Simulation summary

With HSE06, we obtain for a defect pair of substitutional zinc and substitutional antimony in elemental silicon (charge 0, spin 1/2, about Cs symmetry, nucleus: Si with 4 Si at 2.35 to 2.36 Å, 3.79 Å from the atom with the most spin, mean of 2 alike, the lower in isotropic coupling's size of 2 such) (remark: probably depends on the cell's size) a net spin on the atom (in its Voronoi cell) of 0.015 electrons, a net s spin on the atom (in its PAW sphere) of 0.001 electrons and a net p spin on the atom (in its PAW sphere) of 0.007 electrons.